Computed values

## Cu$_3$Mg$_2$Sc$_2$ (space group R$\bar{3}$m)
DFT (r2SCAN) results
ΔE$_f$: -0.15 eV atom⁻¹